With r²SCAN, we obtain for AlLiNa4Se4 [I-4, #82] a density of 2.94 g/cm³, an energy above competing phases of 151 meV/atom and a cohesive energy of 3.11 eV/atom.